Calculated properties

Task: estimate the r2SCAN result for monoclinic BaMg$_2$Si$_2$O$_7$ [#15] (-1% uniaxial deformation along [100]) (remark: doubtful).
Answer: m$_h$* (harmonic average over directions) 5.552 mₑ

Task: estimate the rVV10 result for monoclinic AgH$_4$C$_2$N$_3$Te$_2$ [#14].
Answer: m$_h$* (harmonic average over directions) 1.367 mₑ

Task: estimate the r2SCAN+D3(BJ) result for triclinic C$_6$H$_{12}$N$_2$PdS$_4$ [#2] (-1% (100) biaxial strain).
Answer: m$_h$* (harmonic average over directions) 2.459 mₑ, strain energy per atom 0.135 meV/atom and avg. in-plane stress (+ = tension) -0.213 GPa

Q: What does PBEsol give for tetragonal MgCd$_2$Zn$_2$O$_5$ [#119]?
A: The m$_h$* (harmonic average over directions) is 0.293 mₑ, the Voigt–Reuss–Hill shear modulus is 28.61 GPa, the isotropic Young's modulus in the Voigt–Reuss–Hill (VRH) scheme is 79.66 GPa, the single-crystal elastic constant C11 is 178.1 GPa and the single-crystal elastic constant C12 is 73.60 GPa.

Task: estimate the r2SCAN result for cubic MnCoAl$_4$O$_8$ [#216] (remark: not the ground state; doubtful).
Answer: m$_h$* (harmonic average over directions) 1.834 mₑ

Q: What does AK13 give for tetragonal Cd$_2$HgS$_2$Te [#119]?
A: The m$_h$* (harmonic average over directions) is 0.374 mₑ.

Task: estimate the r2SCAN result for orthorhombic LaYAl$_2$O$_6$ [#44] (+0.8% uniaxial deformation along [100]) (remark: doubtful).
Answer: m$_h$* (harmonic average over directions) 1.647 mₑ

Q: What does SG4 give for triclinic Cu$_2$CdHfSe$_4$ [#1] (remark: doubtful: the gap is so narrow that the bands may be inverted)?
A: The m$_h$* (harmonic average over directions) is 0.370 mₑ.